Calculated properties

r²SCAN + SOC run on cubic ReTeS [No. 216], electrons as charge carriers (remark: The undoped crystal's own electrons and holes change the coefficient by 10 μV/K or more up to 10¹⁹ per cm³ at 300 K, up to 10²⁰ at 600 K and up to 10²¹ at 900 K, and the second set's often at heavier doping and lower temperature too. Those values, of which some even have their sign reversed, hang on the gap, and on giving electrons and holes the same relaxation time. r2SCAN usually makes a gap too narrow. HSE06 gives these bands a gap of 0.43 eV) finished: maximum PF/τ at 300 K = 6.6 ×10¹⁰ W/(m K² s), maximum PF/τ at 600 K = 16 ×10¹⁰ W/(m K² s), maximum PF/τ at 900 K = 21 ×10¹⁰ W/(m K² s)